Simulation summary

We ran DFT-PBEsol on CuSi2P3 [Imm2, orthorhombic] and found that its average volume per atom is 17.7 Å³/atom. When Na2TlNbO4 [I-42m, tetragonal] (-3% equibiaxial strain in (001)) is calculated with GAM, the average volume per atom is 18.0 Å³/atom.